Q: What does WC give for CuBS2 in I-42d (+1.5% biaxial strain in the (100) plane)?
A: The volume is 14.1 Å³ per atom.